DFT results

| crystal | space group | functional | remark | energy of mixing from W3Mo3Pt2 and W3Nb3Pt2 in the P-4m2 structure [meV/atom] |
|---|---|---|---|---|
| W3NbMo2Pt2 | I212121 | PBEsol | doubtful | 1.234 |